Simulation summary

formula, space group, system, method, remark, result
TiFeNiAl, F-43m, (001) plane strained biaxially by +4.5%, EAM (force field), -, strain energy Es 11.48 meV/atom; average in-plane stress (tensile positive) 3.145 GPa
CdHg4SeTe4, R3m, (11-20) plane strained biaxially by +4.5%, PBEsol, -, strain energy Es 27.37 meV/atom; average in-plane stress (tensile positive) 2.904 GPa
YScAlN3, P3m1, "uniaxially strained by +2.4% along [1-100], zero transverse strain", LAK, -, strain energy Es 7.240 meV/atom; uniaxial tensile stress (negative in compression) 8.058 GPa
GaAl5SbAs5, P3m1, (0001) plane strained biaxially by -1.5%, PBEsol, -, strain energy Es 5.197 meV/atom; average in-plane stress (tensile positive) -2.382 GPa
SnSi2, P3m1, +1.2% biaxial strain in the (0001) plane, N12, -, strain energy Es 3.409 meV/atom; average in-plane stress (tensile positive) 1.918 GPa
wolframite-type InVO4, P2/c, (100) plane strained biaxially by -0.75%, r²SCAN, -, strain energy Es 1.003 meV/atom; average in-plane stress (tensile positive) -1.960 GPa
CuC2N3, Cmcm, (001) plane strained biaxially by -2%, vdW-DF3-opt1, doubtful: it relaxed to a cell whose proportions differ from the given one's by over 8%, strain energy Es 2.016 meV/atom; average in-plane stress (tensile positive) -0.794 GPa
Co2PtNiAlSi, I212121, (100) plane strained biaxially by -1%, PET-OMAD-S (machine-learned potential), -, strain energy Es 2.028 meV/atom; average in-plane stress (tensile positive) -2.476 GPa